| formula | symmetry | system | theory | result |
|---|---|---|---|---|
| cubic Mo<sub>5</sub>Nb<sub>3</sub> | Im-3m, cubic | Ti at the Nb position, 1 in 12 | r2SCAN meta-GGA | unit-cell edge length a 6.392 Å; average bond length at the dopant site (8 nearest neighbors) 2.766 Å; relative change in mean atomic volume -0.406 % |
| tetragonal Rh<sub>3</sub>V<sub>2</sub>Mg | P4/mmm, tetragonal | - | r2SCAN meta-GGA | unit-cell edge length a 2.842 Å; lattice constant c 10.38 Å; density 8.611 g/cm3; mean nearest-neighbour (NN) spacing 2.596 Å; minimum interatomic distance 2.539 Å |